Computed values

Within PW91, InGaSeTe in P4/mbm (remark: doubtful: it includes the strain energy of another functional's geometry) is found to have a total energy with respect to the Fmmm-ordered phase of -6.041 meV atom⁻¹.